Compound	Space group	Case	Method	Remark	Result
bare monoclinic ZrO2(001)	-	surface Zr atom (bonded to 6 O; 0.9 Å below the adsorbate-free surface's top heavy atom) beside reacted acetylacetone (enol) (split into C5H7O2 (on Zr) and H (on O)), coverage 0.93 per nm²	r²SCAN+rVV10	the surface is metastable, as it has a lower form; other products may be lower	shortest bond length Zr-O 2.05 Å; longest bond length Zr-O 2.25 Å
bulk solid SrF₂	Fm-3m	etch reaction SrF2(s) + 2 NH3(g) → Sr(NH2)2(g) + 2 HF(g)	HSE06-D3(BJ)//r²SCAN+rVV10	only r2SCAN+rVV10 has a lab check's verdict	overall reaction energy per atom removed 7.85 eV
c-BN	-	C-on-N substitution next to a C-on-B substitution, in its lowest form at each charge	DD-r²SCAN	not checked against measurements	lowest principal value of the elastic dipole (positive if it expands the crystal) (charge 0) 0.3 eV; middle principal value of the elastic dipole (positive if it expands the crystal) (charge 0) 0.6 eV; highest principal value of the elastic dipole (positive if it expands the crystal) (charge 0) 0.6 eV
near-interface N_O in an a-SiO₂/a-InGaZnO₄ stack	-	0.8 Å into the amorphous InGaZnO4 from interface 1, at a site bonded to 1 Ga + 1 In + 1 Si	HISS	one site in one model; a metastable level in HSE06; includes a wider rearrangement of the stack; not converged with the cell's size; an unsure charge correction; the same calculation in HSE06 missed its lab check	transition level above valence band of amorphous InGaZnO4 (+4/+3) 2.33 eV
reaction Co(tmeda)Cl2* → Co(CH3N(CH3)CH2CHN(CH3)CH3)Cl2* + H* on Si-terminated CoSi2(111) precovered with 16.1 Si per nm²	-	1.49 nm² cell, tmeda: tetramethylethylenediamine	optB88-vdW//rev-vdW-DF2	the same calculation in rev-vdW-DF2 missed its lab check on clean surfaces' barriers; the clean surface was searched harder than the layer; only an estimate, as no saddle converged; a reactant or product has no intact minimum; the clean surface's value is doubtful; it binds differently on the clean surface	energy of the transition state less that on the clean surface, both relative to the gas 0.43 eV
Al-precovered Rh(111) (11.9 Al per nm²) with adsorbed Al(CH₃)₃	-	1.01 nm² cell	rev-vdW-DF2	this method missed its lab check on clean surfaces; an adsorbed state may be short-lived; the search may have missed a lower arrangement of the layer; it binds differently on the clean surface	change in adsorption energy from the clean surface (positive if weaker) 1.63 eV
bare Co(0001)	-	Cl atom (bonded to 3 Co of the surface; one of 4 alike) of reacted GeCl4 (split into Ge (on Co) and 4 × Cl (on Co)), coverage 1.19 per nm²	PBEsol ΔSCF on r²SCAN+rVV10 geometries	not checked against measurements; other products may be lower	core-level Cl 2p3/2 binding-energy shift (relative to Cl bonded to Ge in gaseous GeCl4, after adding the adsorbate-free surface's work function) -2.74 eV
gas-phase protolysis Ni(EtCp)2 + HCl → Ni(EtCp)Cl + EtCpH	-	EtCpH: 1-ethylcyclopentadiene	PW6B95-D3(BJ) on a saddle from the learned potential OrbMol-v2	not checked against measurements; DFT didn't confirm this saddle	transition-state electronic energy relative to the separated reactants (triplet path) 42.5 kJ/mol